Simulation summary

formula; space group; case; functional; result
monoclinic BaBi2O4; #12; -; rVV10; lowest optical phonon at the zone centre (negative if imaginary) 39.89 cm⁻¹
orthorhombic Ga3BP3Sb; #38; -; HSE06; lowest optical phonon at the zone centre (negative if imaginary) 81.97 cm⁻¹
YTiB4; Immm; -; PBEsol; "lowest optical phonon at the zone centre (negative if imaginary) 225.2 cm⁻¹; electron-phonon coupling constant λ 0.265; electrons' mean free path at 300 K 12.66 nm"
tetragonal YIrP2; #119; -; r2SCAN; lowest optical phonon at the zone centre (negative if imaginary) 125.5 cm⁻¹
tetragonal BaSrLa4Mg2O10; #97; -; r²SCAN+D3(BJ)-ATM; "lowest optical phonon at the zone centre (negative if imaginary) 42.18 cm⁻¹; mean electronic relative permittivity 4.167; long-wavelength refractive index (mean over directions) 2.041; birefringence (extraordinary less ordinary index) -0.096"
orthorhombic BaCa3Se4; #65; -; PBEsol; "lowest optical phonon at the zone centre (negative if imaginary) 67.55 cm⁻¹; mean electronic relative permittivity 5.836; long-wavelength refractive index (mean over directions) 2.416"
cubic NaZnIrH6; #216; -; r2SCAN; "lowest optical phonon at the zone centre (negative if imaginary) -217.6 cm⁻¹; mean electronic relative permittivity 4.999; long-wavelength refractive index (mean over directions) 2.236; birefringence (extraordinary less ordinary index) 0.000"
rhombohedral AlBAs2; #160; at 20 GPa; r2SCAN; lowest optical phonon at the zone centre (negative if imaginary) 28.48 cm⁻¹